Calculated properties

Q: What does r2SCAN on HSE06 geometries give for a Cu–C defect pair (Cu_i–C_O) in alpha-quartz silicon(IV) oxide [No. 154] (charge +1, spin 1, about C1 symmetry, nucleus: O with 2 Si at 1.64 to 1.68 Å and 1 Cu at 2.05 Å, 2.6 Å from the atom with the most spin) (remark: the ground state is unsure; in a test radical the isotropic part was over 25% off the all-electron value)?
A: The ¹⁷O A_iso is -25.7 MHz and the ¹⁷O anisotropic HFCC A_aniso (A∥ = A_iso + 2A_aniso) is -6.75 MHz.

Task: estimate the r2SCAN on HSE06 geometries result for a Zn atom occupying an Al lattice site in alpha-aluminum(III) oxide [No. 167] (charge 0, spin 1/2, about C1 symmetry, nucleus: O with 3 Al at 1.83 to 1.94 Å and 1 Zn at 2.12 Å, 2.6 Å from the atom with the most spin) (remark: in a test radical the isotropic part was over 25% off the all-electron value).
Answer: ¹⁷O A_iso -2.66 MHz and ¹⁷O anisotropic HFCC A_aniso (A∥ = A_iso + 2A_aniso) -7.30 MHz

Task: estimate the HSE06 result for Y on Hf's site next to a vacancy of O in monoclinic HfO2 [P21/c] (charge 0, spin 1/2, on the O site with 3 Hf at a mean 2.08 Å, about C1 symmetry, nucleus: O with 3 Hf at 2.05 to 2.11 Å, 2.11 Å from the atom with the most spin).
Answer: ¹⁷O A_iso -5.48 MHz, ¹⁷O anisotropic HFCC A_aniso (A∥ = A_iso + 2A_aniso) -3.23 MHz, ∫(ρ↑ − ρ↓) dV over the atom's Voronoi cell 0.050 electrons, spin-up minus spin-down s occupation in the atom's PAW sphere 0.001 electrons and PAW-sphere p spin population of the atom 0.008 electrons

Q: What does PBEsol on HSE06 geometries give for Al on Si's site in Si2N2O [Cmc21] (charge 0, spin 1/2, about C1 symmetry, nucleus: O with 2 Si at 1.61 to 1.64 Å, 2.72 Å from the atom with the most spin)?
A: The ¹⁷O A_iso is -1.84 MHz, the ¹⁷O anisotropic HFCC A_aniso (A∥ = A_iso + 2A_aniso) is -4.86 MHz, the ¹⁷O quadrupole coupling constant is -5.00 MHz and the ∫(ρ↑ − ρ↓) dV over the atom's Voronoi cell is 0.028 electrons.